Calculated properties

According to r²SCAN+rVV10, orthorhombic ordered Mg0.5Zn0.5Se in #31 has a density of 4.25 g/cm³, an energy above competing phases of 25 meV/atom and a cohesive energy of 3.35 eV/atom.
According to r2SCAN, tetragonal PbSi3 in #115 has a density of 4.97 g/cm³, an energy above competing phases of 286 meV/atom, a cohesive energy of 3.92 eV/atom and a states at Fermi level of 0.04 per eV per atom.
According to r²SCAN+rVV10, monoclinic Sr2P2Se6 in #14 has a density of 4.42 g/cm³, an energy above competing phases of -152 meV/atom and a cohesive energy of 3.86 eV/atom.
According to r²SCAN+rVV10, tetragonal Al2BiSb in #122 has a density of 5.24 g/cm³, an energy above competing phases of 14 meV/atom and a cohesive energy of 3.31 eV/atom.